DFT results

At the r2SCAN + SOC level, hole carriers in IrSbAs [P21/c] (remark: The undoped crystal's own electrons and holes change the coefficient by 10 μV/K or more up to 10¹⁸ per cm³ at 900 K, and the second set's often at heavier doping and lower temperature too. Those values hang on the gap, and on giving electrons and holes the same relaxation time. r2SCAN usually makes a gap too narrow. HSE06 gives these bands a gap of 1.22 eV) shows an absolute Seebeck coefficient S(T = 300 K) at doping level N = 1e+18 cm⁻³ of 538 μV K⁻¹, an absolute Seebeck coefficient S(T = 300 K) at doping level N = 1e+19 cm⁻³ of 342 μV K⁻¹, an absolute Seebeck coefficient S(T = 300 K) at doping level N = 1e+20 cm⁻³ of 168 μV K⁻¹ and an absolute Seebeck coefficient S(T = 300 K) at doping level N = 1e+21 cm⁻³ of 58 μV K⁻¹.
According to r2SCAN + SOC, AgCuIn2Te2Se2 [C2] (remark: The undoped crystal's own electrons and holes change the coefficient by 10 μV/K or more up to 10¹⁸ per cm³ at 300 K, up to 10¹⁹ at 600 K and up to 10²⁰ at 900 K, and the second set's often at heavier doping and lower temperature too. Those values, of which some even have their sign reversed, hang on the gap, and on giving electrons and holes the same relaxation time. r2SCAN usually makes a gap too narrow. HSE06 gives these bands a gap of 0.65 eV) has a thermoelectric power of the undoped crystal at 300 K of -208 μV K⁻¹, a thermoelectric power of the undoped crystal at 600 K of -123 μV K⁻¹ and a thermoelectric power of the undoped crystal at 900 K of -98 μV K⁻¹.
According to r2SCAN+rVV10 and r2SCAN, Rb2SiAs2 [Ibam] has a most intense Raman peak of 61 cm⁻¹, an area % of the strongest Raman peak of 29, a scattering efficiency per unit path length and solid angle of the strongest Raman peak of 700 ×10⁻⁹ per cm per sr, a Raman scattering efficiency integrated over the whole spectrum of 2400 ×10⁻⁹ per cm per sr and a directionally averaged high-frequency permittivity of 5.48.
At the DFT (r2SCAN) level, BaMg2Ga2N4 [Cm] shows a first moment of the normalized barium partial phonon density of states of 105 cm⁻¹, a first moment of the normalized magnesium partial phonon density of states of 337 cm⁻¹, a first moment of the normalized gallium partial phonon density of states of 220 cm⁻¹ and a first moment of the normalized nitrogen partial phonon density of states of 482 cm⁻¹.
At the DFT (r2SCAN) level, Ti2P [P-62m] shows a first-neighbor distance r(Ti–P) of 2.42 Å.
According to r2SCAN + SOC, electron transport in ordered BeSe0.5S0.5 [I-42d] has an absolute Seebeck coefficient S(T = 900 K) at doping level N = 1e+18 cm⁻³ of -612 μV K⁻¹, an absolute Seebeck coefficient S(T = 900 K) at doping level N = 1e+19 cm⁻³ of -414 μV K⁻¹, an absolute Seebeck coefficient S(T = 900 K) at doping level N = 1e+20 cm⁻³ of -223 μV K⁻¹ and an absolute Seebeck coefficient S(T = 900 K) at doping level N = 1e+21 cm⁻³ of -73 μV K⁻¹.
According to HSE06 + SOC, kesterite Cu2BeSnSe4 has a thermoelectric power of the undoped crystal at 600 K of -558 μV K⁻¹ and a thermoelectric power of the undoped crystal at 900 K of -322 μV K⁻¹.
At the DFT (r2SCAN) level, SmPd2Ge2 [I4/mmm] shows a first moment of the normalized samarium partial phonon density of states of 90 cm⁻¹, a first moment of the normalized palladium partial phonon density of states of 115 cm⁻¹ and a first moment of the normalized germanium partial phonon density of states of 172 cm⁻¹.
According to HSE06 + SOC, electron transport in wurtzite-stannite Ag2HgSnS4 has a maximum power factor divided by relaxation time at 300 K of 1.5 ×10¹⁰ W/(m K² s), a maximum power factor divided by relaxation time at 600 K of 4.0 ×10¹⁰ W/(m K² s) and a maximum power factor divided by relaxation time at 900 K of 7.2 ×10¹⁰ W/(m K² s).
At the r2SCAN + SOC level, electron transport in BaLaCuTeSe2 [Cmcm] shows an absolute Seebeck coefficient S(T = 900 K) at doping level N = 1e+18 cm⁻³ of -590 μV K⁻¹, an absolute Seebeck coefficient S(T = 900 K) at doping level N = 1e+19 cm⁻³ of -396 μV K⁻¹, an absolute Seebeck coefficient S(T = 900 K) at doping level N = 1e+20 cm⁻³ of -206 μV K⁻¹ and an absolute Seebeck coefficient S(T = 900 K) at doping level N = 1e+21 cm⁻³ of -61 μV K⁻¹.
According to DFT (r2SCAN), TmRh3B [Pm-3m] has a dν/dP of the highest-wavenumber mode of 5.9 cm-1/GPa, a Gruneisen parameter of the highest phonon mode of 2.23, a γ_min for phonon modes with ω ≥ 50 cm-1 of 1.5 and a bulk modulus B of 203 GPa.
According to r2SCAN + SOC, Bi3AsS3 [P21/m] (remark: The undoped crystal's own electrons and holes change the coefficient by 10 μV/K or more up to 10¹⁹ per cm³ at 300 K, up to 10²⁰ at 600 K and up to 10²⁰ at 900 K, and the second set's often at heavier doping and lower temperature too. Those values hang on the gap, and on giving electrons and holes the same relaxation time. r2SCAN usually makes a gap too narrow. HSE06 gives these bands a gap of 0.05 eV) has an intrinsic carrier concentration ni at T = 300 K of 2.1e+18 per cm³, an intrinsic carrier concentration ni at T = 600 K of 1.3e+19 per cm³ and an intrinsic carrier concentration ni at T = 900 K of 3.9e+19 per cm³.